reaction [CH3][N]1[SiH]2[N]([CH3])[C]12[CH3]* → cyclo[C(CH3)(NCH3)N(CH3)SiH]* on Ir(111) by harmonic transition-state theory on rev-vdW-DF2 (remark: this method missed its lab check on barriers; a pose with a barely broken bond is lower; it probably has a faster way to split; further bonds break past the saddle) => log10 k$_{f}$(200 °C) in s⁻¹ 8.8, log10 k$_{f}$(300 °C) in s⁻¹ 9.5, log10 k$_{f}$(400 °C) in s⁻¹ 10.0
reaction Ru(acac)3* → Ru(acac)2* + acac* on Ru(0001) precovered with 0.6 acac per nm², 1.59 nm² cell, acac: acetylacetonate by RPBE//rev-vdW-DF2 (remark: the barrier may be too high, as the path starts above the reactants' lowest state; any barrier to entering the layer is left out; DFT didn't follow the whole path) => E$_{TS}$ − E(gas-phase reactant) 1.72 eV